DFT (r2SCAN) run on Rh2Ni5Cr (Pbam) finished: DOS(EF) = 1.17 per eV per atom